DFT results

- ordered Ge₀.₇₅Si₀.₂₅O₂ (space group Pmm2): PW91 (remark: doubtful: it includes the strain energy of another functional's geometry) energy relative to the Immm ordering 4.210 meV/atom
- ordered Sn₀.₇₅Si₀.₂₅O₂ (space group Cmmm): DFT-LDA (remark: doubtful: it includes the strain energy of another functional's geometry) energy relative to the Immm ordering -14.43 meV/atom
- Pb₃SeTe₂ (space group C2/m), C2/m-type ordering: MACE-MPA-0 (machine-learned potential) energy relative to the Immm ordering -3.306 meV/atom
- ordered Ge₀.₂₅Si₀.₇₅O₂ (space group Pmmm): LAK (remark: doubtful: it includes the strain energy of another functional's geometry) energy relative to the Immm ordering 10.68 meV/atom
- ordered Sn₀.₇₅Ge₀.₂₅O₂ (space group Pmmm): PBE+D3(BJ) (remark: doubtful: it includes the strain energy of another functional's geometry) energy relative to the Immm ordering 18.12 meV/atom
- CuLi₂O₂ (space group Imm2): SevenNet-0 (machine-learned potential) energy relative to the Immm ordering 128.6 meV/atom
- ordered Hf₀.₂₅Zr₀.₇₅O₂ (space group Pmm2): r²SCAN+D3(BJ) energy relative to the Immm ordering 0.021 meV/atom
- Ta₂ZrC₃ (space group C2/c): revPBE (remark: doubtful: it includes the strain energy of another functional's geometry) energy relative to the Immm ordering 0.168 meV/atom
- Hf₂SnSiO₈ (space group Imm2): DFT (PBEsol) energy relative to the Immm ordering 24.38 meV/atom